Computed values

| formula | system | theory | remark | result |
|---|---|---|---|---|
| single Ne atom on free-standing graphene with a divacancy whose 4 edge carbons are substituted by N | permeation TS | r2SCAN+rVV10 | - | host-sheet strain energy E_strain 0.98 eV; total magnetic moment μ_tot (spin contribution) 0.00 μ_B |
| CHNH* → CH* + NH* on Al-terminated NiAl(100) | - | RPBE//rev-vdW-DF2 | not checked against measurements | ΔEr (each adsorbed species calculated separately) -0.19 eV |
| SiH₂I₂* → SiH₂I* + I* step on Si-terminated CoSi₂(111) at a CH₂CHCH₂ precoverage of 6.3 nm⁻² | supercell area of 1.12 nm² | optB88-vdW//rev-vdW-DF2 | the same calculation in rev-vdW-DF2 missed its lab check on clean surfaces' barriers; the surface itself rearranges; the search may have missed a lower arrangement of the layer; a lower path may have been missed; no saddle, and the path may rise further | forward barrier on the proposed reaction coordinate, measured from the adsorbed reactant 2.16 eV; barrier along the proposed path, relative to the gas-phase reactant 1.49 eV |
| attack of the HO₂⁻ anion on the Si-N bond of the silicon nitride model cluster Si(NH₂)F₂-NHSiH₃ in aqueous solution, cleaving it with the O-O bond of the anion preserved | microsolvated by 3 extra waters, 1 mol/L etchant, associative route | DLPNO-CCSD(T)/CBS//B3LYP-D4 plus ωB97M-V/SMD solvation | this method missed its lab check | free energy of the pre-reaction complex with respect to the isolated reactants at 25 °C 13.6 kJ/mol; activation free energy from the separated reactants to the first transition state (Si–O bond formation) at 25 °C 35.5 kJ/mol; ΔG for forming the first intermediate, an adduct, from the separate reactants at 25 °C -21.0 kJ/mol; relative Gibbs energy of TS2 (hydrogen transfer, 25 °C, separated reactants as zero) -2.9 kJ/mol; ΔG of the second intermediate vs. separated reactants (adduct, 25 °C) -10.1 kJ/mol; ΔG of TS3 vs. separated reactants (Si-O bond forming, 2 H transfers, 25 °C) 22.1 kJ/mol |